Ti3GeO8(201) (P2/m); DFT-r2SCAN; surface formation energy: 0.71 J m⁻²
C2ONSF(112) (Pca21); r²SCAN+rVV10; surface formation energy: 0.12 J m⁻²
Sn3Te4 (R-3m); optB86b-vdW; theoretical VBM–CBM gap: 0.00 eV
Pt4Co5 (I4/mmm); DFT-r2SCAN; ΔEf: -0.11 eV per atom
AlGeTe (R-3m); r²SCANh; theoretical VBM–CBM gap: 1.37 eV
ZnRb2GeTe4 (I-42m); the study of doping limits (r²SCAN, against HSE06's band edges); n-type doping limit below the conduction band minimum: 0.26 eV
CdCN2 (R-3m); DFT-HSE06; theoretical minimum direct band gap: 3.70 eV; theoretical band-gap energy (incl. SOC): 3.63 eV
PtRh2 (Pnma); DFT-r2SCAN; shear modulus: 135 GPa; Young's modulus: 350 GPa
SnGa4Sb2Te (I-42m); derived from HSE06, and from the study of doping limits (r²SCAN+rVV10, against HSE06's band edges); separation of the n-type and p-type Fermi-level pinning energies: 0.21 eV
Cu3TbTe3 (R-3); DFT-r2SCAN; shear modulus: 12 GPa; Young's modulus: 33 GPa
CaBi6O20P4 (P-1); the study of doping limits (r²SCAN, against HSE06's band edges); n-type doping limit below the conduction band minimum: 1.41 eV; p-type pinning level E_pin − E_VBM: 1.88 eV
WPt8 (I4/mmm), (110) surface; DFT-r2SCAN (remark: on (110), next to Pt); r2SCAN H2S* dissociation barrier: 0.08 eV; E_ads(dissociated H2S, adjacent fragments, r2SCAN): -1.83 eV; ETS for H2S dissociation in r2SCAN: -0.753 eV
Ga7Cu8SbO16(111) (P1); DFT-r2SCAN (remark: may be polar); surface formation energy: 0.75 J m⁻²
Sn15FeBi16O56 (P-1); DFT-r2SCAN (remark: the magnetic order is undecided); site magnetic moment (max.): 3.18 μ_B; magnetic polarization J: 0.04 T
CuAg2SbTe4 (I-42m), interstitial silicon (Si_i); r²SCAN+rVV10 (remark: with the framework broken); interstitial silicon binding energy: 0.03 eV
Th3AsN3 (R-3); r²SCAN+rVV10; bulk modulus K: 108 GPa